[LAK] ScOs2 (space group P63/mmc) (remark: not checked against measurements): ballistic conductance per area (across the (0001) plane) = 0.930 ×10¹⁵ S/m², ballistic conductance per area (across the (10-10) plane) = 0.466 ×10¹⁵ S/m², ballistic conductance per area (across the (11-20) plane) = 0.475 ×10¹⁵ S/m², ballistic conductance per area (across the (10-11) plane) = 0.660 ×10¹⁵ S/m², ballistic conductance per area (mean over all planes) = 0.686 ×10¹⁵ S/m²
[PBEsol] wurtzite Al0.75Sc0.25N with Ga on 16.7% of the cation sites, (0001) film at -1% biaxial strain, one quasi-random Al28Sc12Ga8N48 cell, uniform polarization reversal through the layered hexagonal structure (remark: not checked against measurements): switching barrier = 364.2 meV per formula unit, energy of the reversed state relative to the start, with the dopants left in place = 4.0 meV per formula unit
[r2SCAN+rVV10] (Lu, Ta) co-doped monoclinic ZrO2 (P21/c) with 12.5% Lu and 12.5% Ta on the cation sites, stress-free, one quasi-random Zr24Lu4Ta4O64 cell (remark: not checked against measurements): Hill bulk modulus = 160 GPa, Hill shear modulus = 92 GPa
[r2SCAN with HSE06 band edges] cuprite Cu2O, As dopant on an O site, in the growth that favours it most, with chemical potentials relative to the elements of -0.83 eV for As and -1.57 eV for O (remark: not converged with the cell's size; not checked against measurements): formation energy with Fermi level at valence band top (charge 0) = 2.39 eV, formation energy with Fermi level at valence band top (charge -1) = 3.68 eV, formation energy with Fermi level in mid gap = 2.39 eV
[PBE0-D3(BJ)//ωB97X-D3(BJ)] gas-phase dissociative ionization e⁻ + MoCp(NH2)2 → MoCp(NH2) + NH2⁺ + 2 e⁻ (remark: not checked against measurements; a ground state's spin is unsure): thermochemical threshold energy at 0 K = 14.22 eV
[PBE0-D3(BJ)//ωB97X-D3(BJ)] the gas-phase dissociative ionization e⁻ + IrMeCl2 → IrMeCl + Cl⁺ + 2 e⁻ (remark: not checked against measurements; a ground state's spin is unsure): thermochemical threshold energy at 0 K = 16.68 eV
[RPBE + defect scattering theory] orthorhombic TiSi2 (space group Fddd, No. 70), Ga dopant on a Si site, with a the shortest axis and c the longest (remark: not checked against measurements): residual resistivity in the dilute limit (averaged over directions) = 2.47 μΩ cm per at.%
[r2SCAN+rVV10] bare NiAl(110), Si atom (bonded to 3 H, and to 2 Ni of the surface; one of 2 alike) of intact adsorbed Si2H6, coverage 1.08 per nm² (remark: partly dissociated, with a bond stretched by over 18%): shortest bond length Si-H = 1.49 Å, longest bond length Si-H = 1.71 Å, shortest bond length Si-Ni (to the surface) = 2.28 Å, longest bond length Si-Ni (to the surface) = 2.32 Å, height above the adsorbate-free surface's top heavy atom = 1.9 Å
[HSE06-D3(BJ)//r2SCAN+rVV10] clean Si(111)-2×2 with adatoms, reaction Ga(CH3)3(g) → Ga(CH3)2* + CH3* (dissociative adsorption; Ga(CH3)2 goes to the Si rest atom and CH3 to the Si adatom) at an adatom and the nearest rest atom (bare Si and bare Si), 1.54 nm² cell (remark: not checked against measurements): adsorption energy before reaction (negative if bound) = -1.12 eV, reaction energy (from the separated reactants to the product) = -2.79 eV
[HSE06 on r2SCAN geometries] amorphous oxide with a metal composition of In:Ga:Zn = 2:1:2, O atom (bonded to 1 Ga and 3 Zn; 3.26 Å from the defect) at an O vacancy (charge 0; the missing O was bonded to 1 In, 1 Ga and 1 Zn; nearest metals Ga at 1.6 Å, Zn at 1.6 Å, In at 2.0 Å, In at 3.5 Å and Ga at 3.6 Å) (remark: such values missed their lab check; a learned potential made the glass; the sign means little, as η is near 1): quadrupole coupling C_Q of ¹⁷O = -1.22 MHz
[PBEsol] PdBi (space group P63/mmc) (remark: not checked against measurements): ballistic conductance per area (across the (0001) plane) = 0.746 ×10¹⁵ S/m², ballistic conductance per area (across the (10-10) plane) = 0.787 ×10¹⁵ S/m², ballistic conductance per area (across the (11-20) plane) = 0.809 ×10¹⁵ S/m², ballistic conductance per area (across the (10-11) plane) = 0.764 ×10¹⁵ S/m², ballistic conductance per area (mean over all planes) = 0.764 ×10¹⁵ S/m²
[transition-state theory on HSE06-D3(BJ)//r2SCAN+rVV10] a-Si3N4 slab terminated by NH2 (4.3 nm⁻²) and NH (4.3 nm⁻²), reaction N-H* + Hf(MeCp)2Me2 → N-Hf(MeCp)2Me* + CH4 (Hf(MeCp)2Me2 = dimethylbis(methylcyclopentadienyl)hafnium) at a full inhibitor layer of acetylacetone (enol) (bound by Hacac + NH2* → C5H7O2* + NH3; 3.4 per nm²), less one molecule per cell,, 1.16 nm² cell, gas at 10 Pa (remark: not checked against measurements; a spectator ligand has slipped on or left its metal; its edge-sharing tetrahedra may be unusually reactive; one patch of a glass that a learned potential made; the slab has a lower form; with estimated vibrations): log10 of the net rate per site in s⁻¹, ignoring competing reactions (150 °C) = -24.7, log10 of the net rate per site in s⁻¹, ignoring competing reactions (250 °C) = -20.6, log10 of the net rate per site in s⁻¹, ignoring competing reactions (350 °C) = -17.8
[HSE06] monoclinic YAl3N4 (space group Cm, No. 8), Mo dopant on an Y site, an ordered alloy (remark: less sure for a partly filled d or f shell; a charge may not be stable; the host's gap may be too narrow): transition level above valence band (0/-1) = 3.70 eV, transition level below conduction band (0/-1) = 0.04 eV
[rev-vdW-DF2] Al(N(CH3)2)2(acac)* on Al–Rh-terminated RhAl(110), acac: acetylacetonate: longest C-O bond length within the adsorbate = 1.47 Å, longest Al-N bond length within the adsorbate = 1.88 Å, longest C-N bond length within the adsorbate = 1.48 Å
[PBE0-D3(BJ)//ωB97X-D3(BJ)] the gas-phase dissociation CuF(NH2) → CuF + NH2 (remark: not checked against measurements; the double hybrid and the other functionals disagree): bond dissociation energy at 0 K = 2.73 eV
[rev-vdW-DF2] an adlayer of atomic Co on Co/Si-terminated CoSi(100), 1.17 nm² cell (remark: not checked against measurements; at best metastable in rev-vdW-DF2; lies above a mixture of thinner and denser layers in rev-vdW-DF2; may be far too high, as forms that rebuild the surface were set aside): mean formation energy per adsorbate (15.4 per nm², against Co(s)) = 0.49 eV